Simulation summary

With hybrid DFT (HSE06), we obtain for a neutral Si vacancy in Fe13Si3 [Pm-3m] (32-atom cell) a mean density of states in a window of roughly ±0.4 eV centred on E_F of 0.349 states/eV per atom, a spin polarisation near the Fermi level of -31.68 %, a net spin magnetisation per cell of 69.46 μ_B and a largest on-site spin moment of 3.047 μ_B.

With DFT-PBEsol, we obtain for substitutional bismuth on the titanium site (Bi(Ti)) in brannerite (UTi2O6) (1 out of 8) (remark: doubtful) a mean density of states in a window of roughly ±0.4 eV centred on E_F of 0.721 states/eV per atom and a spin polarisation near the Fermi level of 77.90 %.

With r2SCAN+SOC, we obtain for a neutral In-on-Sr antisite (13-fold site) in Sr6AgIn [C2/m] (32-atom cell, from the pure elements) (remark: doubtful: it includes the strain energy of another functional's geometry) a formation energy of 0.31 eV.

With HSE12s, we obtain for the (110) surface of MgAg2Cu [Fm-3m] (8.9 Å film) (remark: doubtful: it includes the strain energy of another functional's geometry) a surface formation energy of 0.92 J/m^2.

With DFT (r2SCAN), we obtain for the orthorhombic NiSi (001) surface [#62] (thickness t = 13.8 Å) a surface formation energy of 2.08 J/m^2.

With SCAN, we obtain for cubic ordered Mg1.5Cd0.5Ge [#224] (remark: doubtful: it includes the strain energy of another functional's geometry) a ΔE_mix vs. Fm-3m Mg2Ge and Fm-3m Cd2Ge of -7.754 meV per atom.

With DFT-PBEsol, we obtain for the (100) surface plane of monoclinic strontium gold silicide (SrAu3Si2) [#12] (thickness t = 7.3 Å) a mean density of states in a window of roughly ±0.2 eV centred on E_F of 0.369 states/eV per atom.

Calculations on a neutral vacant silicon site (Vac(Si)) (5-fold site) in tetragonal cerium osmium silicide (CeOsSi3) [#107] (supercell of 25 atoms) with DFT-PBEsol yield a mean density of states in a window of roughly ±0.4 eV centred on E_F of 1.711 states/eV per atom.

Calculations on the rhombohedral Bi1 C3 Ti4 (11-20) surface [#166] (thickness t = 4.7 Å) with mBEEF yield a mean density of states in a window of roughly ±0.2 eV centred on E_F of 0.532 states/eV per atom.

With rVV10, we obtain for neutral antisite sulfur on the tin sublattice (S(Sn)) (site 1 of 4) in trigonal ordered SnS0.75Se0.5Te0.75 [#156] (supercell of 36 atoms) a mean density of states in a window of roughly ±0.4 eV centred on E_F of 0.356 states/eV per atom.

Calculations on the (001) surface of AgSn2Bi [Cmcm] (12.8 Å film) with DFT-PBEsol (remark: doubtful) yield a mean density of states in a window of roughly ±0.2 eV centred on E_F of 0.556 states/eV per atom.

With DFT-PBEsol, we obtain for tetragonal N2 Sb1 U2 [#139] a v_t (polycrystal) of 2.143 km/s and an elastic Debye temperature θ_D of 273.6 K.